Calculated properties

CuSnF6 in R-3; revPBE; total magnetic moment per atom 0.12 μB per atom